DFT results

1. B₂Ga₂Al₃Sb₇ (No. 160): DFT-PBEsol elastic modulus C44 30.32 GPa, Poisson's ratio (Hill) 0.267, Vickers hardness (empirical model) 5.017 GPa, polycrystalline longitudinal sound velocity 4.548 km/s, transverse acoustic velocity vT in polycrystalline form 2.565 km/s, θD from elastic constants 287.9 K